Task: estimate the DFT-r2SCAN result for a neutral Ge-on-Ir antisite defect (GeIr) in Ir₄Ca₃Ge₄ (I4̄3m) (cell size N_atoms = 33).
Answer: mean radial displacement of the defect's first coordination shell (positive outward) 0.183 Å and maximum host-atom displacement Δr_max 0.353 Å

Q: What does DFT-r2SCAN give for a neutral Mg vacancy (site 1 of 3) in Mg3ZrIr4 (P4/mmm) (32-atom cell)?
A: The mean radial displacement of the defect's first coordination shell (positive outward) is -0.070 Å and the maximum host-atom displacement Δr_max is 0.070 Å.

Task: estimate the DFT-r2SCAN result for a neutral La vacancy in LaRhGe2 (Cmcm) (32-atom cell).
Answer: mean radial displacement of the defect's first coordination shell (positive outward) -0.019 Å and maximum host-atom displacement Δr_max 0.095 Å

Task: estimate the DFT-r2SCAN result for a neutral Co-on-Ru antisite defect (CoRu) (site 3 of 3) in CoRu₃Y₂Si₄ (P4̄m2) (cell size N_atoms = 30).
Answer: mean radial displacement of the defect's first coordination shell (positive outward) -0.045 Å and maximum host-atom displacement Δr_max 0.046 Å

Q: What does DFT-r2SCAN give for a neutral Sc-on-Pd antisite defect (ScPd) (10-fold site) in SnPdSc (P6̄2c) (cell size N_atoms = 36)?
A: The mean radial displacement of the defect's first coordination shell (positive outward) is 0.077 Å and the maximum host-atom displacement Δr_max is 0.201 Å.

Q: What does DFT-r2SCAN give for a neutral C-on-Si antisite defect (CSi) in Mn₂Sc₂CSi₂ (I4/mmm) (cell size N_atoms = 35)?
A: The mean radial displacement of the defect's first coordination shell (positive outward) is -0.112 Å and the maximum host-atom displacement Δr_max is 0.220 Å.

Q: What does DFT-r2SCAN give for a neutral missing N atom (VN) (4-fold site) in CoLaN₃ (P1̄) (cell size N_atoms = 30)?
A: The mean radial displacement of the defect's first coordination shell (positive outward) is -0.227 Å and the maximum host-atom displacement Δr_max is 0.467 Å.

Task: estimate the DFT-r2SCAN result for a neutral missing Pd atom (VPd) in ZnPd₂Pt₅ (C2/m) (cell size N_atoms = 32).
Answer: mean radial displacement of the defect's first coordination shell (positive outward) -0.045 Å and maximum host-atom displacement Δr_max 0.088 Å

Q: What does DFT-r2SCAN give for a neutral missing Zr atom (VZr) (8-fold site) in Zr₅Ge₃O (P6₃/mcm) (cell size N_atoms = 36)?
A: The mean radial displacement of the defect's first coordination shell (positive outward) is -0.088 Å and the maximum host-atom displacement Δr_max is 0.173 Å.

Task: estimate the r2SCAN+rVV10 result for a neutral missing Ge atom (VGe) (site 2 of 2) in Sc₂Ge₂Te₅ (R3m) (cell size N_atoms = 36).
Answer: mean radial displacement of the defect's first coordination shell (positive outward) 0.030 Å and maximum host-atom displacement Δr_max 0.388 Å

Task: estimate the DFT-r2SCAN result for a neutral missing O atom (VO) in Cu₂Sc₆O (P2₁/c) (cell size N_atoms = 36).
Answer: mean radial displacement of the defect's first coordination shell (positive outward) 0.028 Å and maximum host-atom displacement Δr_max 0.040 Å

Task: estimate the DFT-r2SCAN result for a neutral missing Ge atom (VGe) (site 2 of 5) in GaTi₄Ge₇ (C2) (cell size N_atoms = 48) (remark: doubtful: the result may have an error that comes from the set-up or the analysis).
Answer: mean radial displacement of the defect's first coordination shell (positive outward) -0.041 Å

Task: estimate the r2SCAN+rVV10 result for a neutral Ge-on-Te antisite (site 2 of 7) in ScGeSb3Te7 (P3m1) (36-atom cell).
Answer: mean radial displacement of the defect's first coordination shell (positive outward) -0.253 Å and maximum host-atom displacement Δr_max 0.261 Å

Q: What does DFT-r2SCAN give for a neutral Te-on-Ge antisite defect (TeGe) (site 5 of 6) in SnGe₆STe₆ (Cm) (cell size N_atoms = 42)?
A: The mean radial displacement of the defect's first coordination shell (positive outward) is 0.163 Å and the maximum host-atom displacement Δr_max is 0.429 Å.

Task: estimate the DFT-r2SCAN result for a neutral Sb-on-Cd antisite defect (SbCd) in Ca₂CdSbBi (Cmc2₁) (cell size N_atoms = 30).
Answer: mean radial displacement of the defect's first coordination shell (positive outward) 0.212 Å and maximum host-atom displacement Δr_max 0.489 Å

Task: estimate the DFT-r2SCAN result for a neutral Sc-on-Ga antisite defect (ScGa) in GaSc₃N₄ (Cmmm) (cell size N_atoms = 32).
Answer: mean radial displacement of the defect's first coordination shell (positive outward) 0.024 Å and maximum host-atom displacement Δr_max 0.046 Å

Task: estimate the DFT-PBEsol result for a neutral missing Se atom (VSe) in Ag₃SeF₂ (Immm) (cell size N_atoms = 30).
Answer: mean radial displacement of the defect's first coordination shell (positive outward) -0.548 Å and maximum host-atom displacement Δr_max 0.600 Å

Q: What does DFT-r2SCAN give for a neutral missing Pd atom (VPd) (10-fold site) in SnPd₇Sb₂ (I4/mmm) (cell size N_atoms = 30)?
A: The mean radial displacement of the defect's first coordination shell (positive outward) is -0.042 Å and the maximum host-atom displacement Δr_max is 0.111 Å.

Q: What does DFT-r2SCAN give for a neutral In-on-Ag antisite (site 2 of 5) in Ag14InSn (P4/mmm) (32-atom cell)?
A: The mean radial displacement of the defect's first coordination shell (positive outward) is 0.024 Å and the maximum host-atom displacement Δr_max is 0.033 Å.

Q: What does DFT-r2SCAN give for a neutral missing Ga atom (VGa) (next to 5 Ga) in Ga₆IrBa (P4/mmm) (cell size N_atoms = 32)?
A: The mean radial displacement of the defect's first coordination shell (positive outward) is 0.053 Å and the maximum host-atom displacement Δr_max is 0.084 Å.

Task: estimate the r2SCAN+D3(BJ) result for a neutral S-on-vanadium antisite defect (S_V) (14-fold site) in V₂S (P4/nmm) (cell size N_atoms = 24).
Answer: mean radial displacement of the defect's first coordination shell (positive outward) 0.025 Å and maximum host-atom displacement Δr_max 0.164 Å

Task: estimate the DFT-r2SCAN result for a neutral missing N atom (VN) (site 4 of 7) in Al₄Ga₂InN₇ (R3m) (cell size N_atoms = 42).
Answer: mean radial displacement of the defect's first coordination shell (positive outward) 0.007 Å and maximum host-atom displacement Δr_max 0.138 Å

Task: estimate the DFT-r2SCAN result for a neutral missing Cu atom (VCu) (6-fold site) in Cu₇YO₁₂ (Im3̄) (cell size N_atoms = 40).
Answer: mean radial displacement of the defect's first coordination shell (positive outward) 0.090 Å and maximum host-atom displacement Δr_max 0.270 Å

Q: What does DFT-r2SCAN give for a neutral Hf-on-Al antisite defect (HfAl) (next to 3 Al, 1 Hf and 12 Mn) in Al₃Mn₈Hf (P3m1) (cell size N_atoms = 36) (remark: doubtful)?
A: The mean radial displacement of the defect's first coordination shell (positive outward) is 0.034 Å and the maximum host-atom displacement Δr_max is 0.084 Å.